{"formula": "an O vacancy with added H near the interface of Al2O3 on As-terminated In0.5Ga0.5As(001)", "case": "5.2 Å into the amorphous Al2O3 from interface 1, the upper As-terminated (001) face of In0.5Ga0.5As against Al2O3", "xc": "HSE06", "remark": "one site in one model; a lower structure may be missing; not checked against measurements", "binding energy (positive if bound) relative to interstitial H 5.0 Å into the amorphous Al2O3 (Fermi level at the VBM of In0.5Ga0.5As) [eV]": 0.72, "binding energy (positive if bound) relative to interstitial H 5.0 Å into the amorphous Al2O3 (Fermi level at mid-gap of In0.5Ga0.5As) [eV]": 0.72, "binding energy (positive if bound) relative to interstitial H 5.0 Å into the amorphous Al2O3 (Fermi level at the CBM of In0.5Ga0.5As) [eV]": 0.72}